Au5Nb (P2/m) | DFT (LDA) | D(E) averaged from about 0.4 eV below to about 0.4 eV above EF 0.771 states/eV per atom
Co4Cr (I4/m) | DFT (r2SCAN) (remark: doubtful) | D(E) averaged from about 0.4 eV below to about 0.4 eV above EF 1.015 states/eV per atom | DOS spin polarization near EF -59.28 % | maximum local spin moment 2.566 μB
RuPdCaSi2 (F222) | SCAN | D(E) averaged from about 0.4 eV below to about 0.4 eV above EF 0.353 states/eV per atom
Cu2ZrSi2 (Fmmm) | TM | D(E) averaged from about 0.4 eV below to about 0.4 eV above EF 0.248 states/eV per atom
SiC (Ama2) | AM05 | D(E) averaged from about 0.4 eV below to about 0.4 eV above EF 0.165 states/eV per atom
CuNi (Pmmn) | PBEsol+SOC | D(E) averaged from about 0.4 eV below to about 0.4 eV above EF 1.255 states/eV per atom | maximum local spin moment 0.241 μB | largest single-atom μ_orb (magnitude) 0.023 μB
ordered In1.5Al0.5P (Ibam), constrained to the Na3AlP2 lattice | HLE17 | D(E) averaged from about 0.4 eV below to about 0.4 eV above EF 0.282 states/eV per atom
Ta4TiZr3Si4 (Amm2) | TM | D(E) averaged from about 0.4 eV below to about 0.4 eV above EF 0.531 states/eV per atom
Ge4S2Se5Te (P3m1) | rVV10 | D(E) averaged from about 0.4 eV below to about 0.4 eV above EF 0.406 states/eV per atom
In3ZrHf2Mg6 (C2/m), at p = 4 GPa | DFT (PBEsol) | D(E) averaged from about 0.4 eV below to about 0.4 eV above EF 0.430 states/eV per atom
Ta2HfC2 (Immm) | WC | D(E) averaged from about 0.4 eV below to about 0.4 eV above EF 0.309 states/eV per atom
AlNiFeTa (I-4m2) | MS-PBEl | D(E) averaged from about 0.4 eV below to about 0.4 eV above EF 0.333 states/eV per atom | DOS spin polarization near EF 39.68 % | maximum local spin moment 1.317 μB
Sn8RhRu3 (P422), +2% biaxial (100) strain at constant perpendicular cell length | mTASK | D(E) averaged from about 0.4 eV below to about 0.4 eV above EF 0.493 states/eV per atom
TaMo4 (P-1) | BEEF-vdW | D(E) averaged from about 0.4 eV below to about 0.4 eV above EF 0.531 states/eV per atom
GaPdLa (Imm2) | DFT (PBEsol) | D(E) averaged from about 0.4 eV below to about 0.4 eV above EF 0.668 states/eV per atom | modulus of rigidity (Hill average) 23.81 GPa | E_VRH 65.32 GPa | isotropically averaged Drude plasma energy 3.684 eV | product of resistivity and electron mean free path, averaged over directions 17.10 10⁻¹⁶ Ω m² | Hill-averaged Poisson ratio 0.372
Ta2Sn2S7Se (P3m1) | HSE12 | D(E) averaged from about 0.4 eV below to about 0.4 eV above EF 0.238 states/eV per atom
In2Pd (Fm-3m) | MS2 (remark: doubtful) | D(E) averaged from about 0.4 eV below to about 0.4 eV above EF 0.334 states/eV per atom
La4Pd3O8 (I4/mmm) | hybrid DFT (HSE06) | D(E) averaged from about 0.4 eV below to about 0.4 eV above EF 0.133 states/eV per atom
InCdRh (Imma) | WC | D(E) averaged from about 0.4 eV below to about 0.4 eV above EF 0.360 states/eV per atom
Rh6CuNiAl4 (I4/mmm) | DFT (PBEsol) | D(E) averaged from about 0.4 eV below to about 0.4 eV above EF 0.710 states/eV per atom | DOS spin polarization near EF -26.27 % | modulus of rigidity (Hill average) 101.8 GPa | E_VRH 264.2 GPa | Γ-point frequency of the computational cell's topmost phonon branch 372.3 cm⁻¹ | maximum local spin moment 0.909 μB
TaSn3S4Se4 (P3m1) | DFT (PBEsol) | D(E) averaged from about 0.4 eV below to about 0.4 eV above EF 0.446 states/eV per atom
SnGa2Mn6Si3 (Cmmm) | DFT (LDA) | D(E) averaged from about 0.4 eV below to about 0.4 eV above EF 0.957 states/eV per atom | DOS spin polarization near EF -39.20 % | maximum local spin moment 1.626 μB
ordered Ge0.5Si5.5C (R3m) | DFT (r2SCAN) | D(E) averaged from about 0.4 eV below to about 0.4 eV above EF 0.076 states/eV per atom
InCoIrHf (Imm2) | DFT (PBEsol) | D(E) averaged from about 0.4 eV below to about 0.4 eV above EF 0.460 states/eV per atom | DOS spin polarization near EF 25.73 % | Γ-point frequency of the computational cell's topmost phonon branch 195.7 cm⁻¹ | maximum local spin moment 0.976 μB
AlB2-type ZrB2 | rev-vdW-DF2 | D(E) averaged from about 0.4 eV below to about 0.4 eV above EF 0.104 states/eV per atom
BaMgCu2 (C2/m) | TM | D(E) averaged from about 0.4 eV below to about 0.4 eV above EF 0.546 states/eV per atom
AlB2N2P (P3m1) | rVV10 | D(E) averaged from about 0.4 eV below to about 0.4 eV above EF 0.067 states/eV per atom
ordered VSe1.5Te0.5 (P-6m2), constrained to the Mo2Se3Te lattice | DFT (PBEsol) | D(E) averaged from about 0.4 eV below to about 0.4 eV above EF 0.481 states/eV per atom | DOS spin polarization near EF -27.56 % | maximum local spin moment 1.265 μB
NbVF6 (I4/mmm), +4.5% biaxial strain in the (001) plane | WC | D(E) averaged from about 0.4 eV below to about 0.4 eV above EF 0.488 states/eV per atom | maximum local spin moment 2.436 μB
VCu2Pd (I4/mmm) | r2SCAN+SOC | D(E) averaged from about 0.4 eV below to about 0.4 eV above EF 0.666 states/eV per atom | ΔH_mix relative to VCu3 (P4/mmm) and VPd3 (P4/mmm) -51.28 meV/atom
Al5Sb3O3 (Pmm2) | DFT (PBEsol) | D(E) averaged from about 0.4 eV below to about 0.4 eV above EF 0.131 states/eV per atom | modulus of rigidity (Hill average) 21.05 GPa | E_VRH 56.53 GPa | Hill-averaged Poisson ratio 0.343 | aggregate compressional wave velocity VP 4.886 km s⁻¹ | transverse sound velocity vt of the polycrystalline aggregate 2.391 km s⁻¹
WMoNb2V2P6 (R3) | LAK | D(E) averaged from about 0.4 eV below to about 0.4 eV above EF 0.447 states/eV per atom